Calculated properties

[DFT (r2SCAN)] tetragonal AgBiCu2F8 [I422]: mean on-site interatomic force constant (IFC) for Ag = 66 N/m, mean on-site interatomic force constant (IFC) for Bi = 193 N/m, mean on-site interatomic force constant (IFC) for Cu = 248 N/m, mean on-site interatomic force constant (IFC) for F = 99 N/m
[r2SCAN+U] triclinic MgV4O10 [P-1]: mean on-site interatomic force constant (IFC) for Mg = 162 N/m, mean on-site interatomic force constant (IFC) for V = 569 N/m, mean on-site interatomic force constant (IFC) for O = 245 N/m
[DFT (r2SCAN)] tetragonal ordered Cd0.2Zn0.8Se [I-4m2]: mean on-site interatomic force constant (IFC) for Cd = 96 N/m, mean on-site interatomic force constant (IFC) for Zn = 96 N/m, mean on-site interatomic force constant (IFC) for Se = 133 N/m
[r2SCAN+rVV10] Cs4PbCl6 [R-3c]: mean on-site interatomic force constant (IFC) for Cs = 29 N/m, mean on-site interatomic force constant (IFC) for Pb = 79 N/m, mean on-site interatomic force constant (IFC) for Cl = 33 N/m
[DFT (r2SCAN)] MnCN2 [R-3m]: mean on-site interatomic force constant (IFC) for Mn = 114 N/m, mean on-site interatomic force constant (IFC) for C = 852 N/m, mean on-site interatomic force constant (IFC) for N = 474 N/m
[DFT (r2SCAN)] monoclinic La2O(CN2)2 [C2/c]: mean on-site interatomic force constant (IFC) for La = 165 N/m, mean on-site interatomic force constant (IFC) for C = 861 N/m, mean on-site interatomic force constant (IFC) for O = 121 N/m, mean on-site interatomic force constant (IFC) for N = 476 N/m
[DFT (r2SCAN)] L12 FePd3: mean on-site interatomic force constant (IFC) for Fe = 86 N/m, mean on-site interatomic force constant (IFC) for Pd = 147 N/m
[r2SCAN+U] rhombohedral BaCo2(AsO4)2 [R-3]: mean on-site interatomic force constant (IFC) for Ba = 57 N/m, mean on-site interatomic force constant (IFC) for Co = 186 N/m, mean on-site interatomic force constant (IFC) for As = 764 N/m, mean on-site interatomic force constant (IFC) for O = 248 N/m
[DFT (r2SCAN)] monoclinic Na3NpO4(OH)2·2H2O [P21/c]: mean on-site interatomic force constant (IFC) for Na = 47 N/m, mean on-site interatomic force constant (IFC) for Np = 908 N/m, mean on-site interatomic force constant (IFC) for O = 303 N/m, mean on-site interatomic force constant (IFC) for H = 239 N/m
[r2SCAN+rVV10] hexagonal WMoTe2Se2 [P-6m2]: mean on-site interatomic force constant (IFC) for W = 326 N/m, mean on-site interatomic force constant (IFC) for Mo = 293 N/m, mean on-site interatomic force constant (IFC) for Te = 176 N/m, mean on-site interatomic force constant (IFC) for Se = 187 N/m
[r2SCAN+rVV10] rhombohedral MgGa2S4 [R-3m]: mean on-site interatomic force constant (IFC) for Mg = 108 N/m, mean on-site interatomic force constant (IFC) for Ga = 182 N/m, mean on-site interatomic force constant (IFC) for S = 146 N/m
[r2SCAN+rVV10] RbNdS2 [R-3m]: mean on-site interatomic force constant (IFC) for Rb = 38 N/m, mean on-site interatomic force constant (IFC) for Nd = 128 N/m, mean on-site interatomic force constant (IFC) for S = 87 N/m
[r2SCAN+rVV10] CdIn2SnAs4 [I-42m]: mean on-site interatomic force constant (IFC) for Cd = 90 N/m, mean on-site interatomic force constant (IFC) for In = 128 N/m, mean on-site interatomic force constant (IFC) for Sn = 165 N/m, mean on-site interatomic force constant (IFC) for As = 148 N/m
[DFT (r2SCAN)] monoclinic LiBa3IrO6 [C2/c]: mean on-site interatomic force constant (IFC) for Li = 30 N/m, mean on-site interatomic force constant (IFC) for Ba = 112 N/m, mean on-site interatomic force constant (IFC) for Ir = 626 N/m, mean on-site interatomic force constant (IFC) for O = 148 N/m
[DFT (r2SCAN)] Cs2TiOF4 [Cmcm]: mean on-site interatomic force constant (IFC) for Cs = 35 N/m, mean on-site interatomic force constant (IFC) for Ti = 582 N/m, mean on-site interatomic force constant (IFC) for O = 244 N/m, mean on-site interatomic force constant (IFC) for F = 103 N/m
[r2SCAN+rVV10] tetragonal MgIn2Te4 [I-4]: mean on-site interatomic force constant (IFC) for Mg = 78 N/m, mean on-site interatomic force constant (IFC) for In = 115 N/m, mean on-site interatomic force constant (IFC) for Te = 95 N/m